Computed values

formula, case, method, remark, result
"HfO₂ (amorphous, 6.7 surface F per nm²)", "reaction [C2H6N]* + MoO2Cl2 → Cl* + [C2H6N]MoO2Cl at a full inhibitor layer of (dimethylamino)trimethylsilane (bound by SiMe3(NMe2) + F* → C2H6N* + SiC3H9F; 2.5 per nm²), less one molecule per cell,, slab cell with a surface area of 1.19 nm²", HSE06-D3(BJ)//r2SCAN+rVV10, not checked against measurements; one patch of a glass that a learned potential made; other bonds change too; the slab has a lower form, "final-state energy with products adsorbed, relative to reactants at infinite separation -2.51 eV; reaction energy including product desorption, relative to the separated reactants -0.86 eV"
clean Mo(110), "reaction C4H9S* + H2 → BuSH + H* at a full inhibitor layer of butanethiol (bound by BuSH → C4H9S* + ½ H2; 5.9 per nm²), slab cell with a surface area of 1.54 nm²", rev-vdW-DF2//r2SCAN+rVV10, r2SCAN+rVV10 missed its lab check on layers' densities and losses, "reaction energy including product desorption, relative to the separated reactants 1.78 eV"
clean Ru(0001), "reaction [C6H15O3Si]* + HfCp2Me2 → Me* + [C6H15O3Si]Hf(C5H5)2Me* (HfCp2Me2 = bis(cyclopentadienyl)dimethylhafnium) at a full inhibitor layer of trimethoxy(propyl)silane (bound by Si(nPr)(OMe)3 → SiC6H15O3* + ½ H2; 1.9 per nm²), slab cell with a surface area of 1.57 nm²", r2SCAN+rVV10, not checked against measurements, "final-state energy with products adsorbed, relative to reactants at infinite separation -0.27 eV"
"hydroxylated hexagonal La2O3(0001), with 10.0 OH per nm²", "reaction Ru(tmm)(CO)3 → RuC7H6O3* (in which the surface's O-H bond parts; Ru(tmm)(CO)3 = tricarbonyl(trimethylenemethane)ruthenium), 1.20 nm² cell", optB88-vdW//r2SCAN+rVV10, "not checked against measurements; the slab has a lower form; the surface has many forms, and lower ones may exist", "final-state energy with products adsorbed, relative to reactants at infinite separation -1.17 eV"